DFT results

compound	symmetry	method	stiffness matrix element C44 [GPa]	Voigt-Reuss-Hill Poisson ratio ν_VRH	longitudinal sound speed in the polycrystalline material [km s⁻¹]	shear sound speed (polycrystalline) [km s⁻¹]	Debye characteristic temperature from elastic data [K]
Cd6Hg2Se5Te3	P3m1	PBEsol	11.75	0.366	3.213	1.478	158.7